Calculated properties

Task: estimate the optB88-vdW//r²SCAN+rVV10 result for the reaction Hf(NMe2)4 → Hf(NMe2)3* + NMe2* (Hf(NMe2)4 = tetrakis(dimethylamido)hafnium) on amorphous MoO₃ with 4.1 × 10¹⁴ OH/cm² (model of Mo native oxide) (slab cell with a surface area of 1.46 nm²) (remark: r2SCAN+rVV10 missed its lab check on barriers; an electron probably moves on adsorption; from a constrained structure, not a true saddle; one patch of a glass that a learned potential made).
Answer: activation barrier from the adsorbed state 0.88 eV

Q: What does ωB97M(2)//PBE0-D3(BJ) give for the gas-phase reaction MgCpH → MgCp + H (remark: not checked against measurements)?
A: The bond dissociation enthalpy (BDE) at 298 K is 289.7 kJ/mol.